Computed values

Task: estimate the optB88-vdW result for a (0001)-oriented α-Zr surface (P6₃/mmc) (7.7-Å-thick slab) (remark: doubtful: it includes the strain energy of another functional's geometry).
Answer: surface energy per unit area 1.81 J m⁻²
In experiments on Zr (α (hcp), P63/mmc), the mean surface energy is 1.9 J/m².

Q: What does PET-MAD-S 1.6+D3(BJ) (machine-learned potential) give for a (100)-oriented InN₃Sc₂ surface (P2₁/m) (11.1-Å-thick slab)?
A: The surface energy per unit area is 3.01 J m⁻².

Q: What does LDA give for a sheet of GeSb2Se4 (R3m) (1 layer) (remark: doubtful)?
A: The VBM depth below vacuum is 5.14 eV.

Task: estimate the vdW-DF-C09 result for substitutional indium on the tin site (In_Sn) (next to 3 S and 3 Se) in S₂SeSn₂Te (P3m1) (1/8 substitution).
Answer: density of states within about 0.4 eV of the Fermi energy 0.306 states/eV per atom

Q: What does r2SCAN give for substitutional nitrogen on the oxygen site (N_O) in rutile-type O₂Si (N doping level: 25%)?
A: The total spin moment per cell is 1 Bohr magnetons and the largest local magnetic moment (spin contribution) is 0.612 Bohr magnetons.

Task: estimate the r2SCAN+rVV10 result for r-BN.
Answer: hole effective mass m_h* harmonically averaged over directions 0.926 mₑ

Q: What does PET-OMat-S (machine-learned potential) give for a (101̄0)-oriented AuCuSn₂ surface (P3̄m1) (14.7-Å-thick slab)?
A: The surface energy per unit area is 0.60 J m⁻².

Q: What does PBE give for a (112̄0)-oriented rosiaite-type O₆Sb₂Sr surface (10.7-Å-thick slab)?
A: The average distance from each atom to its closest neighbor is 2.040 Å, the extent of the slab's atomic coordinates along the surface normal is 10.12 Å and the shortest interatomic distance is 1.867 Å.